Simulation summary

| Crystal | System | Functional | Remark | Ideal tensile strength change vs. pristine GB [%] |
|---|---|---|---|---|
| S substituting for Cu at the Σ5 (210)[001] symmetric tilt grain boundary in fcc Cu | one S atom per 0.14 nm² of boundary, pulled along its normal at 0 K with the lateral lattice held, 30-site bicrystal 3.6 Å across at its narrowest with boundaries 12 Å apart | DFT (r2SCAN) | not checked against measurements; less sure, as a step didn't converge; the boundary with S gave way in part first, so it may depend much on the loading steps | -28.8 |
| Sn substituting for Au at the Σ7 (321)[-111] symmetric tilt grain boundary in fcc Au | one Sn atom per 0.32 nm² of boundary, pulled along its normal at 0 K with the lateral lattice held, 44-site bicrystal 5.1 Å across at its narrowest with boundaries 12 Å apart | DFT (PBEsol) | not checked against measurements | -23.4 |